Simulation summary

Formula & Symmetry & Method & Formation energy [eV atom⁻¹] \\
\hline
RbLaTiS4 & P21/m & r2SCAN+rVV10 & -1.92 \\